Computed values

compound  case  method  remark  quadrupole coupling C_Q of ¹⁷O [MHz]
low-density non-crystalline InGaZnO₄ (mass density 5.53 g/cm³)  O atom (bonded to 1 In and 2 Ga; 2.75 Å from the defect) at an O vacancy (charge +2; the missing O was bonded to 3 In and 1 Ga; nearest metals Ga at 2.1 Å, In at 2.3 Å, In at 2.6 Å, In at 2.6 Å and Ga at 3.3 Å)  LAK on r2SCAN geometries  such values missed their lab check; a learned potential made the glass; includes a lasting rearrangement of the glass  5.20